Simulation summary

Calculations on Sn on the In site (Sn_In) (site 1 of 7) in Ti5In11 (P4mm) (substitution level 1/22) with DFT-r2SCAN yield a substitution energy of 0.3 eV. Calculations on BiSb7S12 (Pm) with rev-vdW-DF2 yield a mean atomic volume of 24 Å³/atom. With SevenNet-0 (machine-learned potential), we obtain for Na4Zn2FeCuF12 (Cm) (remark: doubtful: the cell and its end members may not have kept one structure) an excess enthalpy over a mechanical mixture of Amm2 Na2ZnFeF6 and Amm2 Na2ZnCuF6 of -3.015 meV per atom. With DFT-r2SCAN, we obtain for SrTa2O6 (C2/m) an avg. distance from Ta to its 6 NNs of 2.022 Å. Calculations on the (100) surface of InGa4As2Sb3 (I-4m2) (4.3 Å film) with DFT-HSE06 yield an EA of 3.9 eV. With r2SCAN+SOC, we obtain for S substituting for Te (site 1 of 3) in Sc4SiTe3 (P2/c) (1 in 12) a density of states within about 0.4 eV of the Fermi energy of 0.453 states/eV per atom. Calculations on MgYSc(100) (P4/nmm) (5.0 Å thick film) with DFT-r2SCAN yield a density of states within about 0.2 eV of the Fermi energy of 1.595 states/eV per atom. With MS0, we obtain for B substituting for C (site 4 of 7) in Hf3Ta3NbC7 (P1) (1 in 14) a density of states within about 0.4 eV of the Fermi energy of 0.253 states/eV per atom.